HfNb2S9 (P21/m, No. 11), spin polarization neglected / vdW-DF-cx / heat of formation -1.02 eV atom⁻¹
Sc2SbO2 (I4/mmm, No. 139) / r2SCAN / heat of formation -2.81 eV atom⁻¹
TiCuGe (Pnma, No. 62) / r2SCAN+rVV10 / heat of formation -0.48 eV atom⁻¹
SnOF2 (C2/c, No. 15) / r2SCAN / heat of formation -2.30 eV atom⁻¹
AlAsO4 (I41md, No. 109) / r2SCAN / heat of formation -2.15 eV atom⁻¹ [experimental value: AlAsO4 (P3121): formation enthalpy = -1431.1 kJ/mol (298.15 K)]
HfGeTe4 (P21/m), no spin / rev-vdW-DF2 / heat of formation -0.43 eV atom⁻¹
Cu6Mn13Ga5Te24 (C222, No. 21) / r2SCAN+rVV10 / heat of formation -0.41 eV atom⁻¹
LaBiAl2S6 (Pmn21, No. 31) / r2SCAN / heat of formation -1.31 eV atom⁻¹
TaIrAl (Cmcm, No. 63) / r2SCAN / heat of formation -0.68 eV atom⁻¹
PbAs2O6 (P63/mcm, No. 193) / r2SCAN / heat of formation -1.39 eV atom⁻¹
AlBAs2 (I-42d) / r2SCAN / heat of formation -0.22 eV atom⁻¹
BiSb3As6 (R3m, No. 160) / HSE06+D3 / heat of formation 0.01 eV atom⁻¹